Compound  System  Method  Remark  C_Q (e²qQ/h) of ⁶⁷Zn [MHz]
amorphous InGaZnO4 (cooled at 270 K/ps)  Zn atom (bonded to 4 O at 1.89 to 2.14 Å), defect-free, quenched sample 2  HSE06 on r²SCAN geometries  such values missed their lab check; a learned potential made the glass  26.5